DFT results

## HfO<sub>2</sub>(-111) (monoclinic, hydroxylated, 2.3 terminal OH nm⁻² + 2.3 bridging OH nm⁻²), surface Hf atom (bonded to 7 O and H; 2.0 Å below the adsorbate-free surface's top heavy atom) beside intact adsorbed SiH3(NEt2), coverage 0.76 per nm²
r²SCAN+rVV10 results
shortest Hf–O bond length: 2.05 Å
longest Hf-O bond distance: 2.25 Å
r(Hf-H): 2.13 Å